{"compound": "In6GaAs3Sb4", "space_group": "Cm", "system": "at 4 GPa", "method": "SOGGA", "remark": "without LO-TO splitting", "highest phonon wavenumber at q = 0 (without LO–TO splitting) [cm⁻¹]": 260}
{"compound": "Cs2Cd2SPo2", "space_group": "C2/m", "system": "+3% uniaxial strain along [001], other dimensions held", "method": "r²SCAN", "remark": "without LO-TO splitting", "highest phonon wavenumber at q = 0 (without LO–TO splitting) [cm⁻¹]": 306}
{"compound": "monoclinic ZnN6", "space_group": "No. 14", "system": "-0.75% uniaxial strain along [010]", "method": "rVV10", "remark": "without LO-TO splitting", "highest phonon wavenumber at q = 0 (without LO–TO splitting) [cm⁻¹]": 2181}
{"compound": "orthorhombic Lu2Pd2Ge", "space_group": "No. 71", "method": "MACE-MPA-0 (machine-learned potential)", "remark": "without LO-TO splitting", "highest phonon wavenumber at q = 0 (without LO–TO splitting) [cm⁻¹]": 202}
{"compound": "trigonal Au3Ga3S3Te2Se", "space_group": "No. 157", "method": "r²SCAN+D3(BJ)", "remark": "without LO-TO splitting", "highest phonon wavenumber at q = 0 (without LO–TO splitting) [cm⁻¹]": 316}
{"compound": "rhombohedral Mg3Zn2O5", "space_group": "No. 166", "system": "at 4 GPa", "method": "PBEsol", "remark": "without LO-TO splitting", "highest phonon wavenumber at q = 0 (without LO–TO splitting) [cm⁻¹]": 662}
{"compound": "tetragonal Sr2Cu2MgO2S2", "space_group": "No. 139", "method": "MACE-MPA-0 (machine-learned potential)", "remark": "without LO-TO splitting", "highest phonon wavenumber at q = 0 (without LO–TO splitting) [cm⁻¹]": 597}
{"compound": "K2CdSiSe4", "space_group": "I-42m", "system": "on the lattice of Ag2CdSiSe4", "method": "PET-OMAD-S (machine-learned potential)", "remark": "without LO-TO splitting", "highest phonon wavenumber at q = 0 (without LO–TO splitting) [cm⁻¹]": 481}
{"compound": "tetragonal Lu2PdAg", "space_group": "No. 123", "system": "+1.5% uniaxial strain along [110]", "method": "PBEsol", "remark": "without LO-TO splitting", "highest phonon wavenumber at q = 0 (without LO–TO splitting) [cm⁻¹]": 129}
{"compound": "Ru2GeZn", "space_group": "P4/mmm", "method": "HSE06", "remark": "without LO-TO splitting", "highest phonon wavenumber at q = 0 (without LO–TO splitting) [cm⁻¹]": 227}
{"compound": "Ag2AuGaF6", "space_group": "C2/m", "method": "PET-MAD-S 1.6 (machine-learned potential)", "remark": "without LO-TO splitting", "highest phonon wavenumber at q = 0 (without LO–TO splitting) [cm⁻¹]": 548}
{"compound": "MgHgTe2", "space_group": "Pmn21", "system": "at 1 GPa", "method": "r²SCAN", "remark": "without LO-TO splitting", "highest phonon wavenumber at q = 0 (without LO–TO splitting) [cm⁻¹]": 272}
{"compound": "L12 PtPd3", "space_group": "No. 221", "method": "r²SCAN", "remark": "without LO-TO splitting", "highest phonon wavenumber at q = 0 (without LO–TO splitting) [cm⁻¹]": 217}
{"compound": "tetradymite (Bi2Te2S)", "space_group": "R-3m", "system": "-2% uniaxial strain along [11-20]", "method": "rVV10", "remark": "without LO-TO splitting", "highest phonon wavenumber at q = 0 (without LO–TO splitting) [cm⁻¹]": 186}
{"compound": "tetragonal HfZrGe2O8", "space_group": "No. 119", "system": "+3% biaxial strain in the (100) plane", "method": "r²SCAN", "remark": "without LO-TO splitting", "highest phonon wavenumber at q = 0 (without LO–TO splitting) [cm⁻¹]": 875}
{"compound": "trigonal MgCd3SeTe3", "space_group": "No. 156", "system": "+0.75% uniaxial strain along [11-20]", "method": "r²SCAN", "remark": "without LO-TO splitting", "highest phonon wavenumber at q = 0 (without LO–TO splitting) [cm⁻¹]": 263}